| crystal | case | theory | remark | transition level above valence band of GaAs (+1/0) [eV] |
|---|---|---|---|---|
| near-interfacial O vacancy in the Al$_2$O$_3$/GaAs(001) heterostructure (Ga-terminated substrate) | 0.1 Å into the amorphous Al2O3 from interface 1, the upper cation-terminated (001) face of GaAs against Al2O3 | r2SCAN | one site in one model; a metastable level in HSE06; includes a wider rearrangement of the stack; the same calculation in HSE06 missed its lab check | 0.85 |